[G0W0 with the Bethe-Salpeter equation (from r2SCAN)] Ca2MoO5 (C2, monoclinic): calculated optical gap by G0W0 and the Bethe-Salpeter equation = 3.44 eV, energy of the lowest direct exciton by G0W0 and the Bethe-Salpeter equation = 3.44 eV, calculated binding energy of the exciton that the optical gap counts = 1.80 eV
[r2SCAN+rVV10] Tl2Cu2SnS4 (Ibam, orthorhombic): magnetic moment = 0.00 μB/atom
[r2SCAN+U] Ba2YFeO5 (P21/c, monoclinic), neutral Fe vacancy: change of the net moment by a vacancy = 4 μB
[r2SCAN+rVV10] InGaSnTe (Cc, monoclinic): volume = 32.5 Å³/atom
[DFT (r2SCAN)] Ag24SeS7F8(01-12) (R3, rhombohedral): surface energy = 0.36 J/m2
[DFT (r2SCAN)] Pd7Ag (Fm-3m, cubic): density = 11.63 g/cm³, energy above competing phases = 3 meV/atom, cohesive energy = 3.96 eV/atom, states at Fermi level = 1.14 per eV per atom
[DFT (r2SCAN)] ZrTiIr(013) (Imma, orthorhombic): surface energy = 2.43 J/m2
[DFT (r2SCAN)] Tb5ZnS4 (I4/m, tetragonal): density = 7.46 g/cm³, energy above competing phases = -5 meV/atom, states at Fermi level = 0.31 per eV per atom
[a learned potential (on structures that it relaxed and DFT didn't)] BaCu2O2 (I41/amd, tetragonal), ion: O, by: vacancy, directions: 1: migration barrier for O by vacancies along the easiest path, by a learned potential = 0.63 eV
[DFT (r2SCAN)] Ca4PdO6(11-20) (R-3c, rhombohedral): ionization potential = 4.29 eV
[DFT (r2SCAN)] Mo5Ge3(110) (I4/mcm, tetragonal): surface energy = 1.72 J/m2
[DFT (r2SCAN)] BaY2Si2O7F2 (P-1, triclinic): magnetic moment = 0.00 μB/atom
[hybrid DFT (HSE06)] Sr3Al2As4 (C2/c): calculated least direct gap = 1.78 eV
[r2SCAN+U] maricite-type AgMnVO4, neutral O vacancy, O-rich: formation energy = 4.25 eV
[DFT (r2SCAN)] TaMn3Pt12(114) (P4/mmm, tetragonal): adsorption energy of CO by r2SCAN = -2.00 eV, adsorption energy of C by r2SCAN = 1.68 eV, adsorption energy of C less that of CO by r2SCAN = 3.68 eV
[r2SCAN+rVV10] Sc2AuZn(101) (P4/mmm, tetragonal): surface energy = 1.65 J/m2
[DFT (r2SCAN)] Sr3Pd2Zn2P4(0001) (P-3m1, trigonal) (remark: on (0001), S next to Zn, H to P): barrier to splitting adsorbed H2S in r2SCAN = 0.33 eV, energy of H2S's fragments side by side in r2SCAN = -0.24 eV, transition-state energy for splitting H2S in r2SCAN = -0.062 eV
[DFT (r2SCAN)] Mg2CdTeSe2(010) (Cmc21, orthorhombic): adsorption energy of whole H2 in r2SCAN = -0.11 eV
[DFT (r2SCAN)] ZrGe2O6 (P-31m), (11-22) surface: surface energy = 1.46 J/m2
[RPBE] YRhCd2(010) (Cmcm, orthorhombic) (remark: on (010), next to Cd, Rh and Y): barrier to splitting gaseous N2 in RPBE = 1.30 eV, barrier to splitting adsorbed N2 in RPBE = 1.55 eV, transition-state energy for splitting N2 in RPBE = 1.302 eV, energy of N2's fragments side by side in RPBE = 0.32 eV
[r2SCANh] Ag16BiGa7Al8S32 (I-4, tetragonal): density = 4.38 g/cm³, energy above competing phases = 17 meV/atom
[DFT (r2SCAN)] Li2MoO4 (R-3): calculated band gap = 4.84 eV
[DFT (r2SCAN)] Pd3Ga7 (Im-3m, cubic): calculated band gap = 0.00 eV
[DFT (r2SCAN)] Li2TiSiO5 (P4/nmm): volume = 10.1 Å³/atom